With r2SCAN with independent particles and HSE06's gap, we obtain for scheelite-type KReO4 (gap: HSE06, wavelength: 589, thickness: 500) an electronic permittivity by independent particles of 3.35.
With PBE with independent particles and HSE06's gap, we obtain for Cs2AgP (Cmcm, #63) (gap: HSE06, wavelength: 589, thickness: 500) an electronic permittivity by independent particles of 6.67.
Calculations on TlSbTe2 (R-3m, #166) (gap: HSE06, wavelength: 589, thickness: 500) with r2SCAN+rVV10 with independent particles and HSE06's gap yield an electronic permittivity by independent particles of 29.78.
With r2SCAN with independent particles and HSE06's gap, we obtain for LiBO2 (Pna21, #33) (gap: HSE06, wavelength: 589, thickness: 500) an electronic permittivity by independent particles of 2.69.
Calculations on Lu3GaO6 (Cmc21, #36) (gap: HSE06, wavelength: 589, thickness: 500) with r2SCAN with independent particles and HSE06's gap yield an electronic permittivity by independent particles of 3.76.
With r2SCAN with independent particles and HSE06's gap, we obtain for Cu6TaNbS8 (F-43m, #216) (gap: HSE06, wavelength: 589, thickness: 500) an electronic permittivity by independent particles of 6.31.
With r2SCAN with independent particles and HSE06's gap, we obtain for Na3Lu5Au2O10 (R-3m) (gap: HSE06, wavelength: 589, thickness: 500) an electronic permittivity by independent particles of 4.36.
With r2SCAN with independent particles and HSE06's gap, we obtain for Ba2CdO2S (R3m, #160) (gap: HSE06, wavelength: 589, thickness: 500) an electronic permittivity by independent particles of 4.26.
With r2SCAN with independent particles and HSE06's gap, we obtain for CsMgIrF6 (Imma, #74) (gap: HSE06, wavelength: 589, thickness: 500) an electronic permittivity by independent particles of 2.47.
Calculations on BiGaO3 (Cm, #8) (gap: HSE06, wavelength: 589, thickness: 500) with r2SCAN+rVV10 with independent particles and HSE06's gap yield an electronic permittivity by independent particles of 5.01.
Calculations on YHgBr3 (P-3, #147) (gap: HSE06, wavelength: 589, thickness: 500) with r2SCAN+rVV10 with independent particles and HSE06's gap yield an electronic permittivity by independent particles of 4.78.
Calculations on Tl2AgGaF6 (R-3, #148) (gap: HSE06, wavelength: 589, thickness: 500) with r2SCAN+rVV10 with independent particles and HSE06's gap yield an electronic permittivity by independent particles of 3.14.
Calculations on β-NaFeO2-type LiGaSe2 (gap: HSE06, wavelength: 589, thickness: 500) with r2SCAN+rVV10 with independent particles and HSE06's gap yield an electronic permittivity by independent particles of 5.40.
Calculations on CsFeO2 (I-42d, #122) (gap: own, wavelength: 589, thickness: 500) with r2SCAN+U with independent particles and r2SCAN+U's gap yield an electronic permittivity by independent particles of 3.98.
Calculations on LaCuS2 (P21/c) (gap: HSE06, wavelength: 589, thickness: 500) with r2SCAN with independent particles and HSE06's gap yield an electronic permittivity by independent particles of 7.59.
Calculations on LaTeI (P21/c, #14) (gap: HSE06, wavelength: 589, thickness: 500) with r2SCAN+D4 with independent particles and HSE06's gap yield an electronic permittivity by independent particles of 6.38.
With r2SCAN+rVV10 with independent particles and HSE06's gap, we obtain for Cs2O (P21/c, #14) (gap: HSE06, wavelength: 405, thickness: 500) an electronic permittivity by independent particles of 4.06.
Calculations on vacancy-ordered double perovskite Cs2PdI6 (gap: HSE06, wavelength: 589, thickness: 500) with r2SCAN with independent particles and HSE06's gap yield an electronic permittivity by independent particles of 6.85.
With r2SCAN+rVV10 with independent particles and HSE06's gap, we obtain for RbTlSbF5 (Cm, #8) (gap: HSE06, wavelength: 589, thickness: 500) an electronic permittivity by independent particles of 2.98.
With r2SCAN+rVV10 with independent particles and HSE06's gap, we obtain for MoTeSe (P-6m2, #187) (gap: HSE06, wavelength: 589, thickness: 500) an electronic permittivity by independent particles of 14.83.
With r2SCAN+rVV10 with independent particles and HSE06's gap, we obtain for KTlCl2 (P4/mmm) (gap: HSE06, wavelength: 589, thickness: 500) an electronic permittivity by independent particles of 3.46.
With r2SCAN+D4 with independent particles and HSE06's gap, we obtain for TiGeTe2Se (Pnma) (gap: HSE06, wavelength: 589, thickness: 500) an electronic permittivity by independent particles of 19.32.
With r2SCAN+rVV10 with independent particles and HSE06's gap, we obtain for TlBiSe2 (R-3m) (gap: HSE06, wavelength: 589, thickness: 500) an electronic permittivity by independent particles of 16.68.